First-principles data

We ran HSE06 on CsAsH2(010) (Cm) (t_film = 5.9 Å) and found that its calculated band gap is 2.5 eV.
We ran r2SCAN on a neutral Cu vacancy (10-fold site) in Ca2LaCu4Ga2 (C2/m) (27-atom simulation cell) and found that its average displacement of first-nearest-neighbor atoms away from the defect site is -0.029 Å and its maximum host-atom displacement is 0.289 Å.
We ran HSE06 on ordered GeS0.5Te0.5(100) (P2_1/m) (t_film = 5.8 Å) (remark: doubtful: the cell's symmetry or starting geometry may have kept it from a lower structure) and found that its E_vac − E_VBM is 4.6 eV.
When ordered Ga0.2Al0.8N(110) (I4/m) (t_film = 13.7 Å) is calculated with LDA, the conduction band minimum below the vacuum level is 2.8 eV.
We ran PBEsol+DMFT on NbCr2Se6 (C2/m) and found that its largest long-lived d-shell local moment in the paramagnetic state is 2.912 μB and its maximum short-time (τ = 0) d-shell moment is 3.209 μB.
When the (100) surface of Ba2Ag2CoO2Se2 (I4/mmm) (6.0 Å film) is calculated with SevenNet-0 (machine-learned potential), the surface energy is 0.6 J/m2.
When Hf2CN(110) (P4/nmm) (t_film = 4.6 Å) is calculated with AM05 (remark: doubtful), the vacuum work function is 2.3 eV.
When the (0001) surface of trigonal Na3InCl6 (P-31c) (18.5 Å film) is calculated with LDA (remark: doubtful: it includes the strain energy of another functional's geometry), the surface energy is 0.1 J/m2.